Computed values

When the reaction COH* → OH* + C* on Mo(321) is calculated with RPBE//rev-vdW-DF2 (remark: not checked against measurements), the reaction energy with each species adsorbed separately is -1.79 eV.
When the reaction O-H* + O-SiMe2(NMe2)* → (O)2SiMe2* + HNMe2 (later ligand exchange; following O-H* + SiMe2(NMe2)2 → O-SiMe2(NMe2)* + HNMe2; the grafted Si is bonded to one O of the surface) on OH-covered a-InGaZnO4 with 6.9 OH nm⁻² (periodic surface cell, 1.16 nm²) is calculated with ωB97M-V//r2SCAN+rVV10 (remark: not checked against measurements; may be largely strain; one patch of a glass that a learned potential made; other bonds change too), the reaction energy to the separated products is 1.17 eV, the reaction energy with products still adsorbed is 0.79 eV and the desorption energy E_des (gaseous product) is 0.38 eV.
We ran PBEsol + dilute-defect thermodynamics on an Al_{La} center in Al2La [Fd-3m] (remark: not checked against measurements) and found that its apparent defect formation energy at 300 °C, stoichiometric composition is 1.48 eV, its Arrhenius formation energy at 300 °C in Al-rich material (0.2 at.% excess Al) is 0.00 eV and its Arrhenius formation energy at 300 °C in La-rich material (0.2 at.% excess La) is 3.43 eV.
When Ca2MgPt2 [Immm] ((001) single crystal, transport along [100], fully diffuse surface scattering (p = 0)) is calculated with r2SCAN + a Boltzmann size-effect model (remark: not checked against measurements; its bulk resistivity comes from a calculation that missed its lab check), the electrical resistivity at T = 295 K for a square cross-section interconnect line with 5 nm width is 29.0 uOhm cm, the electrical resistivity at T = 295 K for a square cross-section interconnect line with 10 nm width is 18.5 uOhm cm and the electrical resistivity at T = 295 K for a square cross-section interconnect line with 20 nm width is 13.1 uOhm cm.
We ran RPBE on a Si_{Cu} center in CuAl [C2/m] (Cu 4i site having Al as its 1NN at 2.49 Å, cell setting with β = 125°) (remark: not checked against measurements) and found that its formation energy relative to the most stable Si site in the extreme Cu-rich limit, where a native defect has zero formation energy is 0.80 eV, its formation energy relative to the most stable Si site in the extreme Al-rich limit, where a native defect has zero formation energy is 0.16 eV and its formation energy above that of the most favorable Si site, for chemical potentials at the middle of their allowed range is 0.40 eV.
When a C atom (in C10H9Ru; bonded to H, 2 C and Ru; one of 7 alike) of reacted RuCp2 (split into C10H9Ru (on Ru) and H (on Ru)) on pristine Ru(0001) (adsorbed at an areal density of 0.99/nm²) is calculated with r2SCAN ΔSCF on r2SCAN+rVV10 geometries (remark: not checked against measurements; other products may be lower), the binding-energy shift ΔE_B of the C 1s level from that of C bound to H, 2 C and Ru in gaseous Cp2Ru after addition of the adsorbate-free surface's work function φ is -0.73 eV, the initial-state part of the C 1s shift (relative to C bonded to H, 2 C and Ru in gaseous RuCp2, after adding the adsorbate-free surface's work function) is 1.72 eV and the final-state (screening) part of the C 1s shift (relative to C bonded to H, 2 C and Ru in gaseous RuCp2, after adding the adsorbate-free surface's work function) is -2.45 eV.
When a Hf_{Si} center in β-trisilicon tetranitride [P63/m] (neutral defect, directionally averaged) is calculated with PBEsol (partly with r2SCAN force constants) + T-matrix and Boltzmann transport (remark: the same calculation in r2SCAN missed its lab check; this method makes the pure crystal's conductivity far too high), the lattice heat conductivity for 1 × 10¹⁷ defects per cubic centimetre at 300 K is 162 W/m-K, the κ_lat(300 K) at a defect concentration of 1×10¹⁸ cm⁻³ is 152 W/m-K, the lattice thermal conductivity at 300 K for a defect concentration of 1 × 10¹⁹ cm⁻³ is 112 W/m-K and the lattice thermal conductivity at 300 K for a defect concentration of 1 × 10²⁰ cm⁻³ is 48.0 W/m-K.
When SOCl2/α-cristobalite SiO2(101), single-silanol density 4.9 nm⁻² (not dissociated, surface concentration 0.61E14 cm-2) is calculated with HSE06-D3//r2SCAN+rVV10 (remark: the same calculation in r2SCAN+rVV10 missed its lab check), the adsorption energy E_ads (negative = exothermic) is -0.58 eV.
We ran one-shot HSE06 on r2SCAN+rVV10 orbitals and geometries on a (111)-cut slab of cubic HfO2 (P-43m) with 5 cationic layers and vacuum on both sides (at -3% biaxial strain, bare, held to its symmetry) (remark: not checked against measurements; keeps its phase only while its symmetry is held; the k-mesh can miss a band edge) and found that its electron affinity from the bulk CBM at the positive polar surface is 1.97 eV and its EA (bulk band edge, negative polar face) is 2.55 eV.
We ran B2GP-PLYP-D3(BJ)//ωB97X-D3(BJ) on the dissociative attachment process e + NH2Br → H⁻ + NHBr in the gas phase (remark: not checked against measurements) and found that its 0 K thermochemical threshold energy is 3.38 eV.
When interstitial Fe in AlSb [F-43m] (with the pure elements as reservoirs) is calculated with HSE06 (remark: a lower state may be missing; a hybrid suits this metal reservoir poorly; not checked against measurements), the ΔH_f (E_F = E_VBM + E_g/2) is 1.57 eV, the energetically most favorable charge state, Fermi level halfway between VBM and CBM is 1 e, the energy of formation for net charge +1 with the electron chemical potential at the VBM is 0.69 eV, the energy of formation for net charge 0 with the electron chemical potential at the VBM is 2.03 eV and the energy of formation for net charge -1 with the electron chemical potential at the VBM is 3.77 eV.
We ran rev-vdW-DF2 on the splitting of Al(CH3)Br2* into AlBr2* and CH3* on the Al3Ti(110) surface with aluminum as the outermost layer and found that its Al-C separation at the saddle point for the dissociating bond is 2.66 Å, its imaginary frequency of the transition state (magnitude, rigid slab) is 75 cm-1, its net adsorbate charge at the transition state from Bader analysis is -1.35 e and its ZPE correction to E_a,fwd is -0.01 eV.
We ran r2SCAN+rVV10 on a substrate-free Hf0.5Zr0.5O2 film 5 cation layers thick, cut parallel to the (110) plane of the monoclinic P21/c crystal (Hf planes alternating with Zr planes, no capping or adsorbates) (remark: this method missed its lab check) and found that its expansion (+) or contraction (−) of the 1–2 cation layer spacing relative to bulk (numbering starts at the face with the higher vacuum level) is -11.4 %, its expansion (+) or contraction (−) of the 2–3 cation layer spacing relative to bulk (numbering starts at the face with the higher vacuum level) is 5.9 %, its expansion (+) or contraction (−) of the 3–4 cation layer spacing relative to bulk (numbering starts at the face with the higher vacuum level) is 4.0 % and its expansion (+) or contraction (−) of the 4–5 cation layer spacing relative to bulk (numbering starts at the face with the higher vacuum level) is -13.4 %.
When a Si atom (in SiH; bonded to H, and to 2 Ru of the surface; one of 2 alike) of reacted Si2H6 (split into 2 × SiH (on Ru) and 4 × H (on Ru)) on bare RuAl(110) (coverage 1.00 per nm²) is calculated with r2SCAN on r2SCAN+rVV10 geometries (remark: other products may be lower), the initial-state Bader charge of Si (no core hole) is 1.08 e, the final-state partial charge on Si from Bader analysis, including the charge of the core hole is -0.06 e and the gain in QTAIM electron population of the adsorbate due to the core hole (exaggerates the charge transfer) is 1.79.
We ran LAK on r2SCAN geometries on an O atom (bonded to 1 In and 3 Zn; to 1 In and 2 Zn without the defect; 3.68 Å from the defect) at an O vacancy (charge +2; the missing O was bonded to 3 In and 1 Zn; nearest metals In at 2.1 Å, In at 2.2 Å, Zn at 2.3 Å, In at 2.7 Å and Zn at 3.2 Å) in amorphous In-Zn oxide (In:Zn = 2:1) (remark: such values missed their lab check; a learned potential made the glass; includes a lasting rearrangement of the glass) and found that its ¹⁷O QCC (C_Q) is 2.91 MHz.
We ran optB88-vdW//rev-vdW-DF2 on surface-bound Ni(CH3N(CH2)CH2CH(CH3)O) on nickel (111) (remark: the same calculation in rev-vdW-DF2 missed its lab check) and found that its formation energy with Ni(s), CH4(g), NH3(g), H2O(g) and H2(g) as reference species is 4.32 eV.
When a threefold-coordinated C atom (Si_3≡C•) near the interface of SiO2 on polar 4H-SiC faces (0.8 Å into the 4H-SiC from interface 2, the C face, (000-1), of 4H-SiC against SiO2, total charge 0, reaction: C• + H2 → C-H + H) is calculated with r2SCAN (remark: one path at one site in one model; the same calculation in HSE06 missed its lab check), the forward activation energy is 0.66 eV, the reverse activation energy is 0.43 eV and the reaction energy is 0.23 eV.
We ran r2SCAN+rVV10//rev-vdW-DF2 on IrCl(CO)3* on Al/Ir-terminated IrAl(110) (remark: the same calculation in rev-vdW-DF2 missed its lab check; some starts fell apart, so it may be short-lived) and found that its E_ads (negative if bound) is -3.49 eV and its formation energy with Ir(s), CH4(g), H2O(g), HCl(g) and H2(g) as reference species is 3.70 eV.
When the gas-phase dissociative ionization e⁻ + P(iPr)Cl2 → P(iPr)Cl⁺ + Cl + 2 e⁻ is calculated with CCSD(T)//ωB97X-D3(BJ) (remark: not checked against measurements), the 0 K thermochemical threshold energy is 11.39 eV.
When a pseudomorphic Mo bilayer on the W(110) surface is calculated with RPBE (remark: the added element's arrangement is assumed), the work function Φ is 4.33 eV.
When an O atom (bonded to 2 Ga and 2 Zn; to 2 Ga and 1 Zn without the defect; 3.13 Å from the defect) at an O vacancy holding one H (charge -1; as H on metal; the missing O was bonded to 1 In, 1 Ga and 1 Zn; nearest metals Zn at 1.8 Å, In at 2.3 Å, Ga at 2.8 Å, Zn at 3.2 Å and Ga at 3.5 Å) in a-In–Ga–Zn–O with cation ratio In:Ga:Zn = 1:3:2 is calculated with LAK on r2SCAN geometries (remark: such values missed their lab check; a learned potential made the glass; metals trap two of the electrons, and in HSE06 such forms are almost never as stable as charge +1; includes a lasting rearrangement of the glass), the ¹⁷O QCC (C_Q) is 4.17 MHz.
When SiBr2Cl2 adsorbed on Si-terminated hexagonal MoSi2(10-11) is calculated with rev-vdW-DF2, the Cl-Si bond length of the adsorbed species is 2.04 Å and the longest Si-Br bond length in the adsorbate is 2.22 Å.
When one NH3 molecule in amorphous SiCN:H dielectric whose H atomic fraction is 39% (represented by Si36N22C28H54) (deepest energy well in a single cell, centered 0.33 Å from the closest atom of the undisturbed matrix, with a closest contact of 1.80 Å between N and Si) is calculated with PBE0-D3(BJ) on r2SCAN+rVV10 geometries (remark: not checked against measurements; the glass is a bond-switching model; bonds of the glass change), the incorporation energy relative to the isolated gas species (negative if bound) is -1.43 eV.
We ran transition-state theory on optB88-vdW//r2SCAN+rVV10 on tetrakis(dimethylamido)molybdenum adsorbed on amorphous MoO3, OH coverage 4.1 nm⁻² (native MoOx model) (simulation cell cross-section 1.46 nm²) (remark: not checked against measurements; one patch of a glass that a learned potential made) and found that its Arrhenius desorption activation energy of the intact molecule at 250 °C is 3.43 eV, its log10 k_des (k_des in s⁻¹) for desorption of the intact molecule at 150 °C is -21.1, its log10 k_des (k_des in s⁻¹) for desorption of the intact molecule at 250 °C is -13.3, its log10 k_des (k_des in s⁻¹) for desorption of the intact molecule at 350 °C is -8.0 and its log10 k_des (k_des in s⁻¹) for desorption of the intact molecule at 450 °C is -4.2.